Crystal, Space group, Method, Bulk modulus B0 [GPa]
CuP2, P21/c, r²SCAN+rVV10, 103